Simulation summary

InGa3As4 (Amm2) | GGA-PBEsol | mixing energy relative to InAs and GaAs in the P42/mnm structure 17.27 meV per atom